Computed values

antimony oxysulfide (space group P4/nmm) was studied in G₀W₀@r2SCAN (with r2SCAN's spin-orbit coupling added), where its calculated minimum direct band gap (G0W0+SOC) equals 0.23 eV and its calculated E_g,dir − E_g (G0W0+SOC) equals 0.00 eV.
Within HSE06 with spin-orbit coupling, spinel tin(IV) nitride is found to have a difference between the direct and fundamental band gaps (HSE06+SOC) of 0.00 eV and an E_g(HSE06) − E_g(HSE06+SOC) of 0.00 eV.
Within DFT (r2SCAN), SrGe4O9 (space group P321) is found to have a highest AO figure of merit for longitudinal acoustic waves of 0.49 10⁻¹⁵ s³/kg, a largest Brillouin scattering figure of merit n⁷p²/ρv of 29.4 10⁻⁹ m² s/kg, a pressure dependence of the mean index of refraction d⟨n⟩/dP of 1.67 10⁻³ per GPa and a maximum stress-optic coefficient of 4.07 per TPa.
Within DFT (r2SCAN), Mn2CoAl (space group F-43m) is found to have a volume of 12.4 Å³ per atom.